Computed values

1. β-Si3N4, platinum interstitial defect (Pt_i), neutral, averaged over directions: r²SCAN + T-matrix and Boltzmann transport (remark: this method missed its lab check; may not be converged in the phonon mesh; the change in the bonds probably reaches beyond the atoms calculated; this method makes the pure crystal's conductivity far too high; a defect's relative effect may be much too large) threshold defect concentration (lowering the lattice thermal conductivity at 300 K by 10%) 5.5e+18 cm⁻³, threshold defect concentration (lowering the lattice thermal conductivity at 300 K by 50%) 1e+20 cm⁻³